{"compound": "CdSn4Te5", "space_group": "I4/m", "method": "PBEsol", "E_form [eV atom⁻¹]": -0.28}
{"compound": "YMn2GeSi", "system": "(100) film, about 8 Å thick", "method": "HSE03", "N(E) within ~0.2 eV of E_F [states/eV per atom]": 0.436, "spin polarisation near the Fermi level [%]": 12.88, "highest spin moment of any atom [μB]": 3.826}
{"compound": "stannite-type Cu2HgGeS4", "system": "Ni on the Hg site (NiHg), 1 of 4 replaced", "method": "LDA", "remark": "doubtful", "total magnetic moment per cell [μB]": 0.000}
{"compound": "BaCuGe3", "space_group": "I4mm", "system": "(100) surface plane, 4.5 Å slab", "method": "HSE06", "remark": "doubtful: it includes the strain energy of another functional's geometry", "γ_surf [J m⁻²]": 0.66}
{"compound": "In4S3Se3", "space_group": "Cm", "system": "neutral In vacancy (site 3 of 4), 30-atom cell", "method": "HSE06", "computed largest gap near E_F [eV]": 1.310, "computed energy separation between the highest filled and lowest empty states [eV]": 1.310, "total magnetic moment per cell [μB]": 1, "highest spin moment of any atom [μB]": 0.385}
{"compound": "Nb10Ge7", "space_group": "P-31m", "system": "(11-20) surface, 7.8 Å film", "method": "r2SCAN", "N(E) within ~0.2 eV of E_F [states/eV per atom]": 0.550}
{"compound": "Ti2Al5", "space_group": "P-1", "method": "PBEsol", "N(E) within ~0.4 eV of E_F [states/eV per atom]": 0.604}
{"compound": "orthorhombic Cu2GeSe3", "space_group": "Imm2", "system": "Au substituting for Ge, 1 in 5", "method": "HSEsol", "N(E) within ~0.4 eV of E_F [states/eV per atom]": 0.213}
{"compound": "Ca2HfPt7P3", "space_group": "I-4m2", "system": "neutral Hf antisite on the Ca site (HfCa), cell size N_atoms = 26", "method": "HSE06", "N(E) within ~0.4 eV of E_F [states/eV per atom]": 0.289}
{"compound": "Ti5Ru6As", "system": "(001) surface slab, slab thickness of about 13 Å, indexed in the ordered cell, Ti atoms nearest the surface replaced with V", "method": "PBEsol", "work function φ [eV]": 4.86}
{"compound": "Tl2CdGeS4", "space_group": "I-42m", "system": "(001) surface plane, 13.0 Å slab", "method": "r2SCAN", "computed bandgap energy [eV]": 0.00}
{"compound": "marcasite-type osmium ditelluride", "method": "MS-PBEl", "computed bandgap energy [eV]": 0.63}
{"compound": "Hf5Nb3CN7", "space_group": "Pm", "system": "neutral Nb monovacancy (VNb) (site 3 of 3), cell size N_atoms = 32", "method": "PBEsol", "N(E) within ~0.4 eV of E_F [states/eV per atom]": 0.292}
{"compound": "Ti2NbAl3", "space_group": "Cmmm", "system": "neutral Ti vacancy, 36-atom cell", "method": "r2SCAN", "average outward breathing displacement of the defect's nearest neighbours [Å]": -0.019, "maximum change in position of a host atom [Å]": 0.081}
{"compound": "Sn2GeSi", "space_group": "P21/m", "system": "(010) surface plane, hydrogen-terminated film, 8.6 Å thick", "method": "PBEsol", "surface formation energy with respect to the bulk and H2 molecules [J m⁻²]": 0.362}
{"compound": "Hf4S4SeTe3", "space_group": "P3m1", "system": "P on the S site (PS) (site 2 of 4), 1 of 12 replaced", "method": "HSE06+D3(BJ)", "N(E) within ~0.4 eV of E_F [states/eV per atom]": 0.139}
{"compound": "dimanganese boride", "space_group": "Fddd", "system": "(010) surface plane, 3.5 Å slab", "method": "PBEsol", "remark": "doubtful", "work function φ [eV]": 4.27}
{"compound": "Sr5In3", "space_group": "Fmmm", "method": "TASK", "N(E) within ~0.4 eV of E_F [states/eV per atom]": 0.790}
{"compound": "Hf2TaS3Te3", "system": "Sb substituting for Te (site 2 of 3) in a sheet, 1 in 9", "method": "HSE12s", "N(E) within ~0.4 eV of E_F [states/eV per atom]": 0.300}
{"compound": "Cu5Sn", "space_group": "Cmmm", "system": "(100) surface plane, 7.6 Å slab", "method": "PBEsol", "work function φ [eV]": 4.51}
{"compound": "HfZr2Ag", "space_group": "P4/mmm", "system": "(110) surface plane, 4.4 Å slab", "method": "LDA", "work function φ [eV]": 3.49}
{"compound": "zirconium titanate", "space_group": "P-421m", "system": "(100) surface plane, 9.4 Å slab", "method": "HSE06", "remark": "doubtful: it includes the strain energy of another functional's geometry", "γ_surf [J m⁻²]": 0.91}
{"compound": "ZrMn4In", "space_group": "F-43m", "system": "Hf substituting for Zr, 1 in 4", "method": "r2SCAN", "cell parameter a [Å]": 7.458, "average of the 16 shortest interatomic distances from the doping site [Å]": 3.113, "volume change per atom [%]": -0.519}
{"compound": "Nb14ZnSn", "space_group": "P4/mmm", "system": "neutral Nb monovacancy (VNb) (site 5 of 5), cell size N_atoms = 32", "method": "PBEsol", "N(E) within ~0.4 eV of E_F [states/eV per atom]": 1.033}